At the r2SCAN+rVV10 level, a free-standing (001) film of 6 cation layers cut from monoclinic (P21/c) HfO2 (2×1 cell, bare, doped with 2 Sc for Hf and 1 O vacancy per 53 Å² cell, dopants in the second cation layer) (remark: this method missed its lab check) shows a segregation energy relative to the film midplane, with E<sub>seg</sub> < 0 meaning segregation is favourable of -0.125 eV per Sc.